DFT results

triclinic NbSe<sub>2</sub>Cl<sub>2</sub> [#2], temperature: 300 by r2SCAN+rVV10 -> lattice thermal conductivity along the most conductive direction at 300 K (dispersion-corrected r2SCAN) 8.0 W m-1 K-1, direction-averaged phonon thermal conductivity of the isotopically pure crystal at 300 K from the Boltzmann transport equation with r2SCAN 4.69 W m-1 K-1, 4ph scattering rate Γ<sub>4ph</sub> normalised by the total rate for heat-carrying modes at 300 K (BTE with r2SCAN force constants) 5 %, thermal-conductivity-weighted median phonon mean free path at 300 K from r2SCAN BTE calculations 54.8 nm